HSE06@PBE run on Si₃Ge₂Sn (space group P3m1, trigonal), (112̄0) facet, H-passivated thin film, t = 8.1 Å finished: IP = 4.94 eV
HSE06@PBE run on Hf₄S₃Se₅ (space group Cm, monoclinic), 2D slab, 1-layer-thick film finished: IP = 6.13 eV
TPSS run on ZrO2, (010) film, about 8 Å thick finished: IP = 3.61 eV
RPBE run on In₂NSb (space group R3m, rhombohedral), (112̄0) facet, 3.9-Å-thick slab finished: IP = 4.63 eV